Simulation summary

| compound | symmetry | case | theory | result |
|---|---|---|---|---|
| Mg4In3 | P63/m | Si substituting for In, 16.7% Si | PBEsol | electronic density of states near the Fermi level (within about 0.4 eV) 0.427 states/eV per atom |
| Y4PSe2S | #10 | substitutional As impurity at the P site, on 1 of 4 sublattice sites | HSE06 | electronic density of states near the Fermi level (within about 0.4 eV) 0.316 states/eV per atom |
| Na2LiAu3 | #194 | - | HSE06 | electronic density of states near the Fermi level (within about 0.4 eV) 0.219 states/eV per atom |
| YTi3Pd12 | #123 | neutral Pd-site vacancy (site 2 of 5), 32-atom simulation cell | mBEEF | electronic density of states near the Fermi level (within about 0.4 eV) 0.224 states/eV per atom |
| Nb6PtAl | Pm-3 | Sn substituting for Al, 1 in 4 | r2SCAN+SOC | electronic density of states near the Fermi level (within about 0.4 eV) 1.094 states/eV per atom |
| Ca4MgAg | P4/mmm | - | r²SCAN | electronic density of states near the Fermi level (within about 0.4 eV) 0.846 states/eV per atom |
| Mg2Zn3Al | #166 | - | WC | electronic density of states near the Fermi level (within about 0.4 eV) 0.331 states/eV per atom |
| TiZrCN | #99 | - | optPBE-vdW | electronic density of states near the Fermi level (within about 0.4 eV) 0.277 states/eV per atom |
| Ir2Pt2Cu3 | #2 | - | LDA | electronic density of states near the Fermi level (within about 0.4 eV) 0.903 states/eV per atom |
| NpCuPO | #129 | neutral Cu antisite on the P site, 32-atom simulation cell | vdW-DF2 | electronic density of states near the Fermi level (within about 0.4 eV) 0.937 states/eV per atom; near-EF spin polarization 90.40 %; total spin magnetic moment of the cell 26 μB; max. atomic spin moment ms 3.329 μB |
| SnSi4C | Cm | neutral C vacancy (next to 4 Si), 36-atom cell | LDA | electronic density of states near the Fermi level (within about 0.4 eV) 0.207 states/eV per atom |
| Ag2MnSbSe4 | #31 | - | MGGAC | electronic density of states near the Fermi level (within about 0.4 eV) 0.264 states/eV per atom; near-EF spin polarization 66.51 %; max. atomic spin moment ms 4.117 μB |